Simulation summary

Calculations on Si-Si bond cleavage in Si(SiH<sub>3</sub>)(OH)<sub>2</sub>-SiH<sub>3</sub> (a cluster model of silicon) by H<sub>3</sub>PO<sub>4</sub> in aqueous solution (3 more waters included explicitly, 1 mol dm⁻³ etchant, proceeds directly with no adduct) with ωB97M-V/SMD//B3LYP-D4 (remark: this method missed its lab check) yield a Gibbs energy of the reactant complex relative to the separated reactants (25 °C) of 18.1 kJ/mol, a Gibbs energy of the transition state relative to the separated reactants (Si-O forms, Si-Si breaks and 3 H transfers, 25 °C) of 92.1 kJ/mol and a Gibbs energy of the product complex relative to the separated reactants (25 °C) of -97.6 kJ/mol.